Computed values

Within r²SCAN+SOC, Nb5Se4 (I4/m) (remark: doubtful: the average over energy may be far from the value at the Fermi level itself, and can even change the other way) is found to have a near-Fermi-level density of states (DOS, window half-width ≈ 0.4 eV) of 0.528 states/eV per atom.
Within r2SCAN meta-GGA, a neutral vacancy on the iridium sublattice (VIr) in TiIrO4 (#31) (48-atom supercell) (remark: doubtful: the average over energy may be far from the value at the Fermi level itself, and can even change the other way) is found to have a near-Fermi-level density of states (DOS, window half-width ≈ 0.4 eV) of 0.323 states/eV per atom.
Ti3Ag3S8 (#166) was studied in HISS+SOC, where its mean atomic volume equals 20.1 Å3/atom.
Sc2PdZn6 (#12) was studied in r²SCAN-L, where its near-Fermi-level density of states (DOS, window half-width ≈ 0.2 eV) equals 0.510 states/eV per atom.
Within N12, a zirconium substitutional on yttrium (ZrY) in Y2AuIn8 (#65) (substitution level 1/6) is found to have a near-Fermi-level density of states (DOS, window half-width ≈ 0.4 eV) of 0.447 states/eV per atom.
Within PET-OMAD-S (machine-learned potential), the (010) face of Sc6Ir5Pt (#65) (6.6 Å slab) is found to have a surface energy of 1.92 J/m^2.
Within DFT (PBEsol), GdCo9Si2 (#141) is found to have a bulk elastic modulus of 199 GPa.
Within DFT (PBEsol), a palladium substitutional on nickel (PdNi) in nickel carbide (Ni3C) (#182) (substitution level 1/18) is found to have an energy of substitution of 0.48 eV.
The (11-20) face of RbMgSbBr6 (#149) (14.1 Å slab) was studied in DFT (PBEsol), where its electron affinity equals 3.94 eV.
In experiments on bulk Rh2O3 (I, R-3c), the band gap is 1.4 eV. Within HSE12, the (010) surface of Rh2O3 (Pbcn) (7.7 Å film) is found to have a calculated bandgap energy of 1.13 eV.
A zinc substitutional on copper (ZnCu) (7-fold site) in YCu3P2 (#164) (x_Zn = 3.7%) was studied in DFT (PBEsol), where its lattice constant a equals 3.934 angstrom, its length of lattice vector c equals 6.495 angstrom, its mean distance between the dopant and its 7 nearest neighbours equals 2.487 angstrom and its ΔV/V (per-atom volumes) equals 0.515 %.
Within HSE06 hybrid DFT, NaLiTiF6 (#149) is found to have a heat of formation of -3.36 eV per atom.
Within HSE06 hybrid DFT, the (100) surface of α-YSF (P4/nmm) (3.7 Å film) is found to have a mean distance to the closest neighbouring atom of 2.451 angstrom, a slab thickness between the outermost nuclei of 2.994 angstrom and a minimum nearest-neighbour distance of 2.356 angstrom.
Within r2SCAN meta-GGA, the (110) face of SrLaCoH6 (#216) (10.3 Å slab) (remark: doubtful) is found to have a work function of 2.87 eV.
Within DFT (PBEsol), a (100) surface slab of rhodium monoarsenide (RhAs) (thickness ~11 Å, Zr replacing the outermost As atoms) is found to have a calculated bandgap energy of 0.00 eV.
Within PBEsol+DMFT, TiZrO (P3m1) is found to have a calculated bandgap energy of 0.00 eV.